Computed values

At the LDA level, GaAlB3N2P3 (Cm) shows a density of 3.532 g/cm³, a mean distance to the nearest neighbour of 1.767 Å, a lattice constant a of 19.28 Å, a lattice constant b of 3.015 Å, a lattice constant c of 4.135 Å and a β of the conventional cell of 102.0 °.
According to rev-vdW-DF2, Ni2CoCl5Br (Cm) has a density of 3.932 g/cm³, a mean distance to the nearest neighbour of 2.402 Å, a lattice constant a of 15.33 Å, a lattice constant b of 3.479 Å, a lattice constant c of 7.065 Å and a β of the conventional cell of 103.6 °.
At the PBEsol level, OsCo5 (R32) shows a density of 12.48 g/cm³, a mean distance to the nearest neighbour of 2.455 Å, a lattice constant a of 4.316 Å, a lattice constant c of 11.99 Å, a mean distance from Os to its 12 nearest neighbours of 2.481 Å and a mean distance from Co to its 12 nearest neighbours of 2.477 Å.
At the r²SCAN level, SnSi2O6 (C222) shows a density of 3.091 g/cm³, a mean distance to the nearest neighbour of 1.646 Å, a lattice constant a of 5.188 Å, a lattice constant b of 9.555 Å, a lattice constant c of 5.870 Å and a mean distance from Si to its 4 nearest neighbours of 1.611 Å.